| compound | space group | case | functional | remark | result |
|---|---|---|---|---|---|
| Ru(10-15): NCCN* → 2 CN* | - | - | r2SCAN+rVV10//rev-vdW-DF2 | the same calculation in rev-vdW-DF2 missed its lab check | activation energy (Ea) relative to the adsorbed reactant state 0.27 eV |
| clean Cu(100) single-crystal surface | - | ordered monolayer of the thiol C6H6S (R-SH → RS* + ½ H2, R = phenyl), Γ = 4.51 molecules nm⁻², 2/cell | optB88-vdW on rev-vdW-DF2 geometries | this kind of calculation missed its lab check; without the metal adatoms that real thiolates bind; such changes were mostly too negative; noisy by about 0.05 eV | work function shift ΔΦ on coating -1.48 eV |
| tetragonal SrTiO3(001) (clean, SrO-terminated) | - | etch step *OH + *OH → *O + H2O(g) (H2O forming from OH and a neighbouring OH; once the site has reacted with 2 HF), lateral cell area of 1.21 nm² | RPBE//r2SCAN+rVV10 | not checked against measurements; a better way to the gas may need less | E_des(product) 0.59 eV |
| amorphous In-Ga-Zn-O (In:Ga:Zn = 5:1:6) | - | O atom (bonded to 4 In; 3.00 Å from the defect) at an O vacancy holding one H (charge +1; as H on metal; the missing O was bonded to 3 In; nearest metals In at 2.1 Å, In at 2.3 Å, In at 2.6 Å, In at 2.9 Å and In at 3.3 Å) | DFT-r2SCAN | not checked against measurements; a learned potential made the glass; without the cell's charged background, about 0.2 eV higher per unit of positive charge; with the core hole its sign may differ | O 1s binding energy shift in the initial-state approximation, relative to the O mean in the pristine film 0.67 eV; O 1s binding energy shift without final-state effects, relative to the same atom in the absence of the defect 0.01 eV |
| van der Waals stack of 5 MoS2 sheets in the order AbA, BcB, AbA, CaC, AbA | - | atomic planes listed from the bottom, A/B/C for anions and a/b/c for cations | DFT (LDA) | not checked against measurements | perpendicular separation of neighbouring atomic planes across the gap between layers 1 and 2 from the bottom 2.889 angstrom; perpendicular separation of neighbouring atomic planes across the gap between layers 2 and 3 from the bottom 2.898 angstrom; perpendicular separation of neighbouring atomic planes across the gap between layers 3 and 4 from the bottom 2.900 angstrom; perpendicular separation of neighbouring atomic planes across the gap between layers 4 and 5 from the bottom 2.891 angstrom |
| ligand-exchange equilibrium [Pd(H2O)4]²⁺ + C2H8N2 ⇌ [Pd(C2H8N2)(H2O)2]²⁺ + 2 H2O in water | - | ligand, in any protonation state: ethylenediamine | ωB97M-V/SMD//B3LYP-D4 with 12 explicit outer waters plus a DLPNO-CCSD(T) correction found without them | the same calculation in ωB97M-V/SMD missed its lab check; the method's mean absolute error on like measurements is 2.3 log units; a structure keeps a stray imaginary mode | binding constant expressed as log10 K at 25 °C 27.2 |
| bare Ir(111) | - | reaction NH3 → NH2* + H* (dissociative adsorption), 1.02 nm² cell | RPBE//r2SCAN+rVV10 | not checked against measurements | ΔE_ads before reaction (negative if bound) -0.67 eV; product energy referenced to the separated reactants -0.11 eV |
| gaseous SnMeCl⁻ | - | doublet, anion of: chloro(methyl)tin | ωB97X-D3(BJ) | - | Hirshfeld charge on Sn -0.24 e; Hirshfeld charge on the CH₃ ligand -0.32 e; Hirshfeld charge on Cl -0.45 e; spin population (Hirshfeld) of the tin atom 0.88; Hirshfeld spin population of the methyl group 0.07; spin population (Hirshfeld) of the chlorine atom 0.05 |
| anion dissociation (GeH2Cl2⁻ → GeH2Cl⁻ + Cl, gas phase) | - | - | ωB97M-V//ωB97X-D3(BJ) | not checked against measurements | dissociation energy D_0 2.72 eV |
| Ga(acac)3(s) | - | molecular crystal, space group P21/c, Z = 4 in the primitive cell, hypothetical structure based on the Al analogue | r2SCAN+rVV10//rev-vdW-DF2 | the same calculation in rev-vdW-DF2 missed its lab check on differences between like compounds; melting and decomposition are ignored; a very soft mode may overstate the entropy and pressure | log10 VP (Pa, 25 °C) -4.7; log10 VP (Pa, 75 °C) -1.1; log10 VP (Pa, 125 °C) 1.6; log10 VP (Pa, 175 °C) 3.7; sublimation temperature at 1 Torr vapor pressure 409 K |
| LiSnS2 | R-3m | r2SCAN structure | r2SCAN + Boltzmann transport with a constant relaxation time | this method missed its lab check on Hall coefficients for a constant mean free path; the lattice has imaginary phonons at 295 K in one or more functionals; the mean Hall coefficient's sign depends on the scattering that is assumed | normal Hall coefficient at 295 K (low field along a, negative for n-type conduction) 0.972 ×10⁻¹⁰ m³/C; RH (ordinary, B → 0, B ∥ c, T = 295 K, negative if electron-like) -3.61 ×10⁻¹⁰ m³/C; ordinary ⟨RH⟩ (295 K, B → 0, orientation average) -0.555 ×10⁻¹⁰ m³/C |
| gas-phase reaction AlMe2(CH2SiMe3) → AlMe2 + CH2SiMe3 | - | - | a collision-limit estimate on ωB97M-V//PBE0-D3(BJ) | not checked against measurements | log10 of the upper-bound first-order rate constant (s⁻¹) in the high-pressure limit at 200 °C -20.4; log10 of the upper-bound first-order rate constant (s⁻¹) in the high-pressure limit at 300 °C -13.3; log10 of the upper-bound first-order rate constant (s⁻¹) in the high-pressure limit at 400 °C -8.4 |
| RhCl adsorbed on Rh(111) precovered with 9.9 O per nm² | - | 1.01 nm² cell | rev-vdW-DF2 | this method missed its lab check on clean surfaces; the layer rearranges into a higher form than its reference, and a lower one may exist; the search may have missed a lower arrangement of the layer | E_f [reference phases: Rh(s), HCl(g), H2(g)] 1.00 eV; E_ads − E_ads(clean surface), positive if weaker 0.77 eV |
| the gas-phase ion-pair formation e⁻ + Sn(SiH3) → Sn⁺ + SiH3⁻ + e⁻ | - | - | PBE0-D3(BJ)//ωB97X-D3(BJ) | not checked against measurements | thermochemical onset at 0 K 8.00 eV |
| molybdenum | Im-3m | random substitution of molybdenum by aluminum, mean over directions with stationary atoms, 12.0 defects for every 100 sites of the host lattice | PBEsol + Kubo-Greenwood | not checked against measurements | ρ0 78.1 micro-ohm cm; ratio of residual resistivity ρ0 to defect content 6.5 μΩ cm per % of sites |
| free pair of neutral rhodium and iodine atoms | - | lowest electronic state found, classical scattering, repulsive part of the potential, Rh projectile on a stationary I target, lab-frame energy | scalar-relativistic r2SCAN | not checked against measurements | Sn(E = 181 eV) 479 eV Å²; Sn(E = 543 eV) 946 eV Å²; Sn(E = 1811 eV) 1770 eV Å²; Sn(E = 5433 eV) 2890 eV Å² |
| an isolated pair of neutral H and B atoms | - | lowest electronic state found, relative to the separate atoms | scalar-relativistic r2SCAN | not checked against measurements | E_int at R = 0.05 Å 1125.6 eV; E_int at R = 0.07 Å 733.3 eV; E_int at R = 0.1 Å 452.8 eV; E_int at R = 0.125 Å 329.9 eV; E_int at R = 0.15 Å 252.6 eV; E_int at R = 0.2 Å 162.7 eV |
| amorphous SiO2 with 4.1 OH per 100 Å² of surface | - | tricarbonyl(1,3-cyclohexadiene)ruthenium adsorbed on a full inhibitor layer of acetic acid (bound by AcOH + OH* → C2H3O2* + H2O; 3.4 per nm²), 1.45 nm² periodic slab, gas held at 10 Pa | transition-state theory on optB88-vdW//r2SCAN+rVV10 | not checked against measurements; one patch of a glass that a learned potential made; the slab has a lower form; with estimated vibrations | log10(θ) at adsorption-desorption equilibrium for the intact molecule, 250 °C, reactions ignored -6.0 |
| adsorbate-free Si(100) with buckled Si-Si dimers in a p(2×2) arrangement | - | O atom (bonded to C) of intact adsorbed CO, surface concentration Γ = 0.85 nm⁻² | HSE06 ΔSCF on r2SCAN+rVV10 geometries | less sure, as electrons probably drifted into a level that the hole pulls down | EB(O 1s) (adsorbate-free surface E_vac = 0, calibrated to one experimental line) 538.76 eV |
| free pair of neutral beryllium and neon atoms | - | unrestricted formalism, lowest electronic state obtained | scalar-relativistic r2SCAN | - | Nα − Nβ at R = 1.2 Å 0.00; Nα − Nβ at R = 1.3 Å 0.00; Nα − Nβ at R = 1.4 Å 0.00; Nα − Nβ at R = 1.5 Å 0.00; Nα − Nβ at R = 1.6 Å 0.00; Nα − Nβ at R = 1.8 Å 0.00 |
| an O vacancy in amorphous Ga-Zn oxide (Ga:Zn = 2:1) | - | 168-atom sample no. 6 | DD-PBE0 | a learned potential made the glass; not checked against measurements; the highest saddle's energy is only estimated | long-range migration barrier from the lowest-energy site, charge state +2 1.34 eV |
| a-InGaZnO4 (low density, 5.53 g/cc) | - | In atom (bonded to 6 O; to 5 O without the defect; 3.92 Å from the defect) at interstitial H (charge -1; as H on metal; nearest metals Zn at 1.6 Å, Zn at 1.7 Å, Zn at 2.5 Å, Zn at 2.9 Å and Zn at 3.1 Å) | DFT-r2SCAN | such values missed their lab check, which had only other elements; a learned potential made the glass; usually not the lowest form at this charge; includes a lasting rearrangement of the glass; the sign means little, as η is near 1 | ¹¹⁵In nuclear quadrupole coupling constant (C_Q) -107 MHz; quadrupolar asymmetry parameter ηQ 0.92 |
| free pair of neutral argon and cesium atoms | - | state: lowest found, energy reference: free atoms | scalar-relativistic CCSD(T) | not checked against measurements | E_int at R = 0.9 Å 276.6 eV; E_int at R = 1 Å 194.2 eV; E_int at R = 1.1 Å 137.4 eV; E_int at R = 1.2 Å 97.12 eV; E_int at R = 1.3 Å 69.31 eV; E_int at R = 1.4 Å 50.67 eV |
| gaseous IrCp(CO)(PF3) | - | name: carbonyl(cyclopentadienyl)(trifluorophosphine)iridium | B2GP-PLYP-D3(BJ)//ωB97X-D3(BJ) | not checked against measurements | vertical IP 7.84 eV; IP_ad 7.52 eV; adiabatic electron affinity (AEA) 0.48 eV; E(neutral) − E(anion) at the anion's equilibrium geometry 1.57 eV |
| 2H-molybdenum ditelluride | P6_3/mmc | Si_i defect | G0W0 from r2SCAN + r2SCAN+rVV10 relaxation energies | a lower state may be missing; a charge may not be stable; not converged with the cell's size; not checked against measurements | (0/+) level relative to the valence band maximum -0.03 eV |
| a-Si3N4 with 4.3 NH2/nm² and 4.3 NH/nm² | - | HfCl4 adsorbed, 1.16 nm² periodic slab, gas held at 10 Pa | transition-state theory on r2SCAN+rVV10 | not checked against measurements; one patch of a glass that a learned potential made; the slab has a lower form | log10(θ) at adsorption-desorption equilibrium for the intact molecule, 250 °C, reactions ignored 0.0 |
| amorphous HfO2 with 6.7 OH per 100 Å² of surface | - | reaction O-H* + HfCl4 → O-HfCl3* + HCl at a full inhibitor layer of CF3COOH (bound by CF3COOH + OH* → C2O2F3* + H2O; 4.2 per nm²), less one molecule per cell,, 1.19 nm² periodic slab, gas held at 10 Pa | transition-state theory on r2SCAN+rVV10 | not checked against measurements; from a constrained structure, not a true saddle; one patch of a glass that a learned potential made; the products lie above the transition state; with estimated vibrations | activation energy for reaction out of the adsorbed state from the Arrhenius equation at 250 °C 0.70 eV; log10 of the attempt frequency for reaction from the adsorbed state in s⁻¹ at 250 °C 13.1; lg(k/s⁻¹) for the reaction starting from the adsorbed state, 250 °C 6.4; log10 of the reactive sticking probability at 250 °C -5.5 |
| free pair of neutral iron and cesium atoms | - | state: lowest found, energy reference: free atoms | scalar-relativistic MP2 | not checked against measurements; far from CCSD(T), as second order isn't enough | E_int at R = 1.4 Å 24.50 eV; E_int at R = 1.5 Å 14.75 eV; E_int at R = 1.6 Å 8.813 eV |
| the reaction CH2CNCH* → CHCNCH* + H* on Al/Ir-terminated IrAl(110) | - | - | optB88-vdW//rev-vdW-DF2 | the same calculation in rev-vdW-DF2 missed its lab check | activation energy (Ea) relative to the adsorbed reactant state 0.56 eV |
| tin-doped tetragonal HfO2 (P42/nmc) with 6.25% of cation sites taken by Sn and 3.12% of O sites empty without charge compensation | - | 0 GPa, Hf30Sn2O62 quasirandom supercell, single configuration | DFT-PBEsol | not checked against measurements | shortest cell edge in the pseudocubic setting 5.058 angstrom; intermediate-length cell edge in the pseudocubic setting 5.064 angstrom; length of the longest pseudocubic cell edge 5.184 angstrom |
| amorphous MoO3 with 4.1 × 10¹⁴ OH/cm² (model of Mo native oxide) | - | reaction [C4H9S]* + MoO2Cl2 → Cl* + [C4H9S]MoO2Cl at a full inhibitor layer of butanethiol (bound by BuSH + OH* → C4H9S* + H2O; 4.1 per nm²), less one molecule per cell,, lateral cell area: 1.46 nm² | rev-vdW-DF2//r2SCAN+rVV10 | not checked against measurements; from a constrained structure, not a true saddle; one patch of a glass that a learned potential made | ΔETS (vs. separated reactants) 0.35 eV; Ea from the adsorbed state 1.17 eV |
| gaseous Hf(OEt) | - | name: ethoxohafnium | binary-encounter-Bethe (BEB) theory on Hartree-Fock orbitals with an ωB97M-V threshold | not checked against measurements; its ionization threshold is unsure; Hartree-Fock's electronic state may differ from DFT's | 8 eV total electron ionisation (EI) cross-section 1.04 Å²; 10 eV total electron ionisation (EI) cross-section 2.46 Å²; 12 eV total electron ionisation (EI) cross-section 3.56 Å²; 15 eV total electron ionisation (EI) cross-section 5.10 Å²; 20 eV total electron ionisation (EI) cross-section 7.55 Å²; 30 eV total electron ionisation (EI) cross-section 10.6 Å² |